DFT results

PtB (R-3m), Pd substituting for Pt, 1 in 14
functional: DFT-HSE06
DOS near E$_{F}$ (about ±0.4 eV): 0.145 states/eV per atom

Mg$_{4}$Zn$_{4}$TeSe$_{7}$ (Pm, monoclinic)
functional: DFT-HSE06
formation energy from the elements: -1.10 eV per atom

β-Y2Si2O7 (C2/m), Sr substituting for Y, 1 in 6
functional: DFT (LDA)
remark: doubtful: it includes the strain energy of another functional's geometry
substitution energy: 4.36 eV

LaAsS (Pnma), (010) surface, 9.8 Å film
functional: r2SCAN+D3(BJ)-ATM
work function φ: 4.21 eV